Computed values

triclinic HoCoFeCl<sub>7</sub> (No. 2)
functional: r2SCAN+U+rVV10
volume: 26 Å³ per atom

monoclinic Cu<sub>2</sub>Ti<sub>2</sub>O<sub>5</sub> (No. 12)
functional: DFT-r2SCAN
volume: 15 Å³ per atom

monoclinic Si<sub>2</sub>Bi<sub>2</sub>Se (No. 10)
functional: r2SCAN+rVV10
volume: 29 Å³ per atom

trigonal Ni<sub>3</sub>TiO<sub>5</sub> (No. 143)
functional: r2SCAN+U
volume: 10 Å³ per atom

TaNb2Se5 (P1)
functional: r2SCAN+rVV10
volume: 21 Å³ per atom

Al2MoTe4 (C2/m)
functional: r2SCAN+rVV10
volume: 32 Å³ per atom

monoclinic In<sub>2</sub>MoO<sub>5</sub> (No. 14)
functional: r2SCAN+U
volume: 12 Å³ per atom

tetragonal FeNi<sub>2</sub>Pt<sub>2</sub> (No. 83)
functional: DFT-r2SCAN
volume: 13 Å³ per atom

Mg3NiFe2O4(BO3)2 (Pbam)
functional: r2SCAN+U
volume: 10 Å³ per atom

SnMoO4 (I41md)
functional: r2SCAN+U
volume: 12 Å³ per atom

monoclinic GeV<sub>2</sub>Se<sub>5</sub> (No. 11)
functional: r2SCAN+rVV10
volume: 22 Å³ per atom

tetragonal Cu<sub>4</sub>Si<sub>3</sub> (No. 115)
functional: DFT-r2SCAN
volume: 14 Å³ per atom

monoclinic Sr<sub>3</sub>BiO<sub>5</sub> (No. 14)
functional: DFT-r2SCAN
volume: 17 Å³ per atom

hexagonal La<sub>3</sub>ScGe<sub>3</sub> (No. 189)
functional: DFT-r2SCAN
volume: 27 Å³ per atom

Co3In3P4 (Im-3m)
functional: r2SCAN+rVV10
volume: 15 Å³ per atom

TiMo3B8 (P-6m2)
functional: DFT-r2SCAN
volume: 9 Å³ per atom

Li3BaHoO4 (Pnma)
functional: DFT-r2SCAN
volume: 12 Å³ per atom

LaYCo2Ru2 (P-4m2)
functional: DFT-PBEsol
volume: 17 Å³ per atom

cubic HfPdGe (No. 216)
functional: DFT-r2SCAN
volume: 19 Å³ per atom

monoclinic MoCoPd<sub>3</sub>P<sub>5</sub> (No. 11)
functional: r2SCAN+rVV10
volume: 14 Å³ per atom

monoclinic FeNiSbAs (No. 11)
functional: DFT-r2SCAN
volume: 16 Å³ per atom

triclinic NbF (No. 2)
functional: DFT-r2SCAN
volume: 15 Å³ per atom

tetragonal MgWRh<sub>2</sub> (No. 123)
functional: DFT-r2SCAN
volume: 15 Å³ per atom

cubic V<sub>6</sub>IrSi (No. 200)
functional: DFT-r2SCAN
volume: 13 Å³ per atom